Calculated properties

Within r2SCAN, the (010) facet of Li2La2Ge3 [Cmcm] is found to have a specific surface energy of 1.03 J m⁻².

The (001) facet of Mn2HgGa [P4/mmm] was studied in r2SCAN, where its specific surface energy equals 1.09 J m⁻².

Within r2SCAN+U, the (001) surface of Sr3LaMo3O12 [P-1] is found to have a specific surface energy of 0.57 J m⁻².

The (111) facet of TiAg7 [Fm-3m] was studied in r2SCAN, where its specific surface energy equals 0.95 J m⁻².

Within r2SCAN+U, the (100) facet of MnFeF5 [P21/c] (remark: perhaps lowered by a distortion) is found to have a specific surface energy of 0.51 J m⁻².

Within r2SCAN, the (10-10) facet of WZ AlAs is found to have a specific surface energy of 0.76 J m⁻².

Within r2SCAN, the (001) facet of LiLu(NO3)4 [P1] (remark: may be polar) is found to have a specific surface energy of 0.11 J m⁻².

Within r2SCAN, the (001) surface of LiBe4H3(BH4)6 [P42] (remark: perhaps lowered by a distortion) is found to have a specific surface energy of 0.01 J m⁻².